Mn2K3Br7 (P6_3, hexagonal) / r2SCAN+U+rVV10 (remark: the magnetic order is undecided) / magnetic moment 0.4 μB/atom
Ir3LuCaSi (R-3m, rhombohedral) / r²SCAN / magnetic moment 0.0 μB/atom
Mn3Pb5O12 (R3, rhombohedral) / r2SCAN+U / magnetic moment 0.1 μB/atom
YH2BO4 (Fdd2, orthorhombic) / HSE / magnetic moment 0.0 μB/atom